First-principles data

We ran PBEsol on HSE06 geometries on interstitial O in HfZrO4 in Pc (polar orthorhombic phase, Hf and Zr in alternate (001) planes, charge +1, spin 1/2, about C1 symmetry) (remark: this charge is never the stable one) and found that its sum of Hf atomic spin populations is 0.00 electrons, its sum of O atomic spin populations is 1.00 electrons and its sum of Zr atomic spin populations is 0.00 electrons.

When an O atom (bonded to 4 In; 2.71 Å from the defect) at interstitial H (charge -1; as H on metal; nearest metals Zn at 1.7 Å, Zn at 1.8 Å, In at 2.6 Å, In at 2.9 Å and Ga at 3.0 Å) in a-InGaZnO (In:Ga:Zn = 5:1:6) is calculated with DFT (r2SCAN) (remark: not checked against measurements; a learned potential made the glass; usually not the lowest form at this charge; without the cell's charged background, about 0.2 eV higher per unit of positive charge; with the core hole its sign may differ), the initial-state contribution to the O 1s binding energy shift from the average over O atoms in the defect-free film is -0.28 eV and the initial-state O 1s core-level binding energy shift relative to the same atom in the defect-free structure is -0.10 eV.

We ran r2SCAN on r2SCAN+rVV10 geometries on a C atom (in C2H5Al; bonded to 3 H and Al) of the adsorbed product of the step O-AlMe2* + H → O-AlMe(CH2)* + H2 (earlier: AlMe3 monomer binds at O-H and loses Me as CH4) on SiO2(101) (α-cristobalite, single SiOH: 4.9 nm⁻²) (areal coverage of 0.61 per square nanometer) (remark: the product may have lower forms) and found that its Q_Bader of C (ground state) is -0.71 e, its final-state partial charge on C from Bader analysis, including the charge of the core hole is -1.34 e and its change in adsorbate Bader electron population from the ground state to the core-hole state (overestimates electron transfer) is 0.09.

We ran r2SCAN+rVV10 on a free-standing (111) slab of polar orthorhombic (Pca21) ZrO2 with 5 cation layers (P ∥ c, 1 HCl(ads) per face, 46 Å² cell) (remark: not checked against measurements; it may have no barrier to the lower form; only metastable) and found that its average cation Bader charge in cation layer 1 (counted from the positive polar surface) is 2.64 e, its average cation Bader charge in cation layer 2 (counted from the positive polar surface) is 2.68 e, its average cation Bader charge in cation layer 3 (counted from the positive polar surface) is 2.68 e, its average cation Bader charge in cation layer 4 (counted from the positive polar surface) is 2.68 e and its average cation Bader charge in cation layer 5 (counted from the positive polar surface) is 2.66 e.

We ran PBE0-D3(BJ)//ωB97X-D3(BJ) on the gas-phase dissociative ionization e⁻ + Ga(C5Me5)Me2 → Ga(C5Me5)Me⁺ + CH3 + 2 e⁻ (remark: not checked against measurements) and found that its thermodynamic energy threshold E_thr at 0 K is 7.76 eV.

When an O atom (bonded to 4 In; 3.14 Å from the defect) at interstitial H (charge -1; as a hydroxyl; nearest metals Zn at 2.4 Å, In at 2.6 Å, In at 2.7 Å, In at 2.7 Å and In at 2.8 Å) in a-InGaZnO (In:Ga:Zn = 5:1:3) is calculated with HSE06 on r2SCAN geometries (remark: such values missed their lab check; a learned potential made the glass; it may ionize in a larger cell; metals trap two of the electrons, and in HSE06 such forms are almost never as stable as charge +1; the sign means little, as η is near 1), the ¹⁷O quadrupolar coupling constant C_Q is 2.94 MHz.

We ran r2SCAN on r2SCAN+rVV10 geometries on a free-standing (110) slab of monoclinic (P21/c) HfO2 with 8 cation layers (after adsorption of 3 H2O per 38 Å² on each of the two surfaces) (remark: not checked against measurements; sensitive to the arrangement of H) and found that its magnitude of the vacuum potential step across the slab is 0.01 eV.

When a Zr interstitial in gallium nitride (lowest-energy structure on the migration pathway) is calculated with DFT (r2SCAN) (remark: a rival form or path lies close; a doubtful electronic state; not checked against measurements), the relaxation volume in charge state +2 with the Fermi level at the valence band maximum is 25.6 Å^3 and the V_rel (q = +2, E_F = CBM) is 37.1 Å^3.

When an ordered monolayer of the alkyne C14H26 (R-C≡CH → RCC* + ½ H2, R = dodecyl) on bare TiN(100) (3.2 molecules per nm², 2 per cell) is calculated with r2SCAN+rVV10 on rev-vdW-DF2 geometries (remark: not checked against measurements), the monolayer formation energy per molecule from the uncoated substrate and the vapor (negative values favorable) is -1.51 eV and the work function Φ of the uncoated substrate is 2.79 eV.

We ran r2SCAN ΔSCF on r2SCAN+rVV10 geometries on a C atom (in CH4Al; bonded to 3 H and Al) of reacted AlMe (turned into CH4Al (with H from the slab, on O)) on hydroxylated (0001) surface of α-Al2O3 with a bridging OH density of 15.3 nm⁻² (areal coverage of 0.73 per square nanometer) (remark: not checked against measurements; other products may be lower) and found that its core-level C 1s binding-energy shift (relative to C bonded to 3 H and Al in gaseous AlMe) is -1.66 eV, its initial-state part of the C 1s shift (relative to C bonded to 3 H and Al in gaseous AlMe) is -0.88 eV and its final-state (screening) part of the C 1s shift (relative to C bonded to 3 H and Al in gaseous AlMe) is -0.78 eV.

We ran PBEsol ΔSCF on r2SCAN+rVV10 geometries on a C atom (bonded to 3 H and N) of intact adsorbed MeNH2 on bare Si(100), with buckled dimers (p(2×2)) (coverage 0.85 per nm²) (remark: not checked against measurements) and found that its core-level C 1s binding-energy shift (relative to C bonded to 3 H and N in gaseous MeNH2) is -0.06 eV.

We ran ωB97X-D3(BJ) on gaseous Ni(CO)2(py)⁺ (doublet, cation of: dicarbonyl(pyridine)nickel) and found that its shortest center-to-ligand Ni-C distance is 1.919 Å, its maximum centre-to-ligand Ni–C distance is 1.942 Å, its Ni–N distance is 1.967 Å, its C–Ni–C angle is 102 degrees, its minimum C-Ni-N angle is 106 degrees and its widest angle at nickel between Ni–C and Ni–N bonds is 152 degrees.

When an O atom (bonded to 1 In and 2 Ga; 3.54 Å from the defect) at interstitial H (charge +1; as a hydroxyl; nearest metals Zn at 2.5 Å, Ga at 2.5 Å, In at 2.6 Å, In at 3.4 Å and In at 3.4 Å) in InGaZnO4 (amorphous) is calculated with LAK on r2SCAN geometries (remark: such values missed their lab check; a learned potential made the glass), the ¹⁷O quadrupolar coupling constant C_Q is -3.58 MHz.

When Me-amd-covered Co(0001) (1.33 nm² cell, Me-amd: N,N'-dimethylacetamidinate) is calculated with rev-vdW-DF2 (remark: a forced packing, past saturation), the Φ at 4.5 adsorbates per nm² is 2.29 eV and the average QTAIM (Bader) charge per adsorbate at 4.5 nm⁻² is -0.57 e.

We ran optB88-vdW//rev-vdW-DF2 on the Si-terminated MoSi2(10-11) slab (hexagonal bulk structure) with SiBr2 adsorbed (remark: the same calculation in rev-vdW-DF2 missed its lab check; some starts fell apart, so it may be short-lived) and found that its adsorption energy E_ads (negative = bound) is -2.43 eV and its reaction energy to form it from the gases HBr, SiH4 and H2 is -2.70 eV.

We ran r2SCAN + a wind-force scattering model on the hop of a single In impurity into an adjacent W vacancy in tungsten in Im-3m (jump distance 2.74 Å, fractional displacement (0.5, 0.5, 0.5)) (remark: this method missed its lab check; the calculated sign isn't robust; its sign is often wrong in transition metals) and found that its electromigration wind-force coefficient K, Z*_wind × ρ, with j parallel to the jump vector (negative = force in the direction of electron flow) is 16 uOhm cm.

When thermal ALD Ru (substrate: Ru(0001), precursor: Ru(EtCp)2, first reactant: O3, second reactant: H2) (doses: 10 Pa for 2 s then 100 Pa for 10 s then 100 Pa for 10 s, with 5 s purges) is calculated with a mean-field microkinetic model on optB88-vdW//rev-vdW-DF2 (worse than guessing on published processes) (remark: this model missed its lab check; the model has no sink for the precursor's carbon, so any that stays limits growth; no growth of Ru, with solid RuO2 favoured; that may be false, as this functional puts deposition too far uphill), the net number of Ru atoms deposited per unit area per cycle at 100 °C is 0.00 atoms/nm².

We ran PBE0-D3(BJ) on r2SCAN+rVV10 geometries on the reaction Al-O + NH3 → Al-NH2 + H-O of one molecule with one Al-O bond in amorphous Zr2Al2O7 (mean over 3 typical bonds) (remark: the same calculation in r2SCAN+rVV10 missed its lab check on reaction energies; a learned potential made the glass; the search is unsure in glasses with a metal; at some sites the attacked bond doesn't fully break; at some sites it includes a lasting rearrangement of the glass) and found that its reaction energy relative to the gas-phase molecule and the pristine glass (negative = exothermic) is 1.26 eV.

We ran r2SCAN+rVV10 on polar orthorhombic (Pca21) Hf0.5Zr0.5O2 with Y on 6.25% of the cation sites and compensating vacancies on 1.56% of the O sites ((111) film, -3% epitaxial strain, one Hf15Zr15Y2O63 SQS supercell) and found that its ECN(Y) is 6.4, its mean bond length at Y sites is 2.235 Å, its ECN(Hf) is 6.7, its mean bond length at Hf sites is 2.109 Å, its ECN(Zr) is 6.6 and its mean bond length at Zr sites is 2.120 Å.

When the reaction MoOCl4 → MoOCl3* + Cl* on bare NiSi(010), in the setting Pnma, whose b is the shortest axis (1.13 nm² cell) is calculated with optB88-vdW//r2SCAN+rVV10 (remark: r2SCAN+rVV10 missed its lab check on barriers; a structure isn't fully relaxed; the path was followed in a higher electronic state; the slab has a lower form), the ΔE‡ (from the adsorbed state) is 0.08 eV and the transition-state energy relative to the separated reactants is -3.64 eV.

We ran ωB97X-D3(BJ) on gaseous Ga(OAc)2 (name: bis(acetato)gallium) and found that its vibrational zero-point energy is 2.811 eV.

When NO(ads) on Rh(211) is calculated with r2SCAN+rVV10//rev-vdW-DF2 (remark: the same calculation in rev-vdW-DF2 missed its lab check on binding energies; the slab's lower magnetic state isn't used), the ΔG_ads (harmonic approximation, 200 °C, 10 Pa) is -1.73 eV, the ΔG_ads (harmonic approximation, 300 °C, 10 Pa) is -1.49 eV and the ΔG_ads (harmonic approximation, 400 °C, 10 Pa) is -1.25 eV.

When an O atom (bonded to 3 In and 1 Zn; 3.80 Å from the defect) at interstitial H (charge +1; as a hydroxyl; nearest metals Zn at 2.2 Å, Ga at 2.4 Å, Zn at 2.4 Å, In at 2.6 Å and In at 2.8 Å) in a-InGaZnO (In:Ga:Zn = 2:1:1) is calculated with HSE06 on r2SCAN geometries (remark: such values missed their lab check; a learned potential made the glass), the ¹⁷O quadrupolar coupling constant C_Q is -4.31 MHz.

When a Zn atom (bonded to 5 O; 3.35 Å from the defect) at an O vacancy holding one H (charge -1; as H on metal; the missing O was bonded to 1 Ga and 2 Zn; nearest metals Zn at 1.8 Å, Zn at 2.1 Å, Zn at 2.7 Å, Zn at 2.7 Å and Ga at 2.9 Å) in amorphous gallium zinc oxide with an atomic Ga:Zn ratio of 1:5 is calculated with DFT (r2SCAN) (remark: such values missed their lab check; a learned potential made the glass; metals trap two of the electrons, and in HSE06 such forms are almost never as stable as charge +1), the ⁶⁷Zn quadrupolar coupling constant C_Q is 21.6 MHz and the quadrupolar asymmetry is 0.47.

We ran DFT (r2SCAN) on Ba incorporated on the Mg sublattice in magnesium oxide and found that its nearest-neighbor Ba-O distance (charge state +1) is 2.27 Å, its off-centre displacement of the Ba atom at charge +1 is 0.00 Å, its nearest-neighbor Ba-O distance (charge state 0) is 2.37 Å and its off-centre displacement of the Ba atom at charge 0 is 0.00 Å.

We ran ωB97M-V//ωB97X-D3(BJ) on the gas-phase dissociative electron attachment e⁻ + Ga(NCO)3 → Ga(NCO)2 + NCO⁻ (remark: not checked against measurements) and found that its thermodynamic energy threshold E_thr at 0 K is 0.71 eV.

When the dissociation of gaseous InH(OH)2 into InH(OH) and OH is calculated with PBE0-D3(BJ)//ωB97X-D3(BJ) (remark: not checked against measurements), the bond dissociation energy at 0 K is 3.59 eV.

We ran DFT (r2SCAN) on Fe migration by the interstitial mechanism in bixbyite In2O3 in Ia-3 (path: the lowest for long-range travel, charge +3) (remark: not checked against measurements) and found that its migration energy is 1.04 eV and its migration volume (positive if pressure raises the barrier) is 6.2 Å^3.

When Al(CH3)2Cl adsorbed on Al/Co-terminated CoAl(110) precovered with 1.9 (EtCp) per nm² (1.6 nm² cell) is calculated with RPBE//rev-vdW-DF2 (remark: the same calculation in rev-vdW-DF2 missed its lab check on clean surfaces; the program warned about an electronic state; it may split as it lands), the adsorption energy E_ads (negative = bound) is -0.23 eV.

We ran HSE06-D3(BJ)//r2SCAN+rVV10 on the reaction Zn* + F* + iPrOH(g) → Zn(OiPr)* + HF(g) at a top Zn atom (originally bonded to 4 F and 1 O) on fluorinated wurtzite ZnO(10-10), with 11.9 F per nm² (1.34 nm² cell) (remark: not checked against measurements; the surface is metastable, as it has a lower form) and found that its energy of reaction for ligand uptake is -0.29 eV.

We ran DFT (r2SCAN) on the fcc Cu(001) / fcc Rh(001) interface (listed from the bottom up, coherent, strained by up to 3.1%, close-packed rows parallel) (remark: this method missed its lab check; an idealized interface) and found that its work of adhesion of Rh on Cu is 4.24 J/m2.

We ran harmonic transition-state theory on RPBE//rev-vdW-DF2 on the reaction NiF* → Ni* + F* on Ni-terminated δ-Ni2Si(100) (axes b < a < c) (remark: the saddle is mainly another motion than the bond's breaking) and found that its lg(k_fwd/s⁻¹) at 200 °C is 11.6, its lg(k_fwd/s⁻¹) at 300 °C is 11.8, its lg(k_fwd/s⁻¹) at 400 °C is 12.0 and its log10(k_rev/s⁻¹) at 300 °C, per site at unit coverages is 6.5.